{"compound": "Ruddlesden–Popper K2SrTa2O7", "system": "F_O defect (site 1 of 3), substituted fraction x = 1/14", "method": "GGA-PBEsol", "remark": "doubtful", "cell spin magnetic moment [μB]": 0.250, "largest local spin magnetic moment μ_spin [μB]": 0.050}
{"compound": "Cu2CdGeSTe3", "space_group": "Cm", "system": "(010) surface, 12.7 Å film", "method": "HSE", "surface formation energy [J/m²]": 0.39}
{"compound": "tetragonal Pd5Cu2Sb (palladium copper antimonide)", "space_group": "I4/mmm", "system": "(100) surface, 8.1 Å slab", "method": "GGA-PBEsol", "DOS near EF (about ±0.2 eV) [states/eV per atom]": 0.526}
{"compound": "tetragonal MgSc2Au intermetallic", "space_group": "P4/mmm", "system": "Mg_Au (q = 0) defect, 32-atom cell, μi = μi(pure element)", "method": "TM", "remark": "doubtful: it includes the strain energy of another functional's geometry", "defect formation enthalpy ΔHf [eV]": 1.49}
{"compound": "orthorhombic Ti5Te (titanium telluride)", "space_group": "Cmmm", "method": "GGA-PBEsol", "formation energy from the elements [eV/atom]": -0.23}
{"compound": "cubic VCrMnGe (vanadium chromium manganese germanide)", "space_group": "F-43m", "system": "(110) surface, 8.1 Å slab", "method": "GGA-PBEsol", "remark": "doubtful", "magnetic moment per atom [μB per atom]": 0.63}
{"compound": "rhombohedral Sr2ZrPbO6 (strontium zirconium lead oxide)", "space_group": "R3", "method": "GGA-PBEsol", "remark": "doubtful", "hole effective mass (harmonic mean over directions) [m₀]": 1.822}
{"compound": "orthorhombic Ru2AgCu3 intermetallic", "space_group": "Amm2", "system": "(010) surface, 7.5 Å slab", "method": "r²SCAN", "DOS near EF (about ±0.2 eV) [states/eV per atom]": 0.798}
{"compound": "monoclinic Mg2ZnTe3 (magnesium zinc telluride)", "space_group": "Cc", "system": "(010) surface, 13.4 Å slab", "method": "rev-vdW-DF2", "remark": "doubtful: it includes the strain energy of another functional's geometry", "surface formation energy [J/m²]": 0.41}
{"compound": "hexagonal Ti2Co3Ge (titanium cobalt germanide)", "space_group": "P63/mmc", "method": "DFT-LDA", "remark": "doubtful: it includes the strain energy of another functional's geometry", "formation energy from the elements [eV/atom]": -0.49}
{"compound": "rhombohedral Ag2CuAl2 intermetallic", "space_group": "R-3m", "system": "(0001) surface, 10.7 Å slab", "method": "GGA-PBEsol", "surface formation energy [J/m²]": 1.06}
{"compound": "monoclinic Ta2Ni5 intermetallic", "space_group": "C2/c", "system": "Ta_i (q = 0) defect, 28-site supercell, μ_Ni at the Ni-rich limit", "method": "MACE-MPA-0 (machine-learned potential)", "defect formation enthalpy ΔHf [eV]": 6.20}